Compound  Symmetry  Case  Functional  Remark  m_loc(Ag), q = 0, PAW-sphere projection [Bohr magnetons]
Al₇InN₈  Cm, #8  point defect Ag_Al, ordered-alloy cell, site 2a, N coordination number 4, mean interatomic distance to these N atoms 1.91 Å  r2SCAN  the spin is unsure; this charge state isn't settled  0.41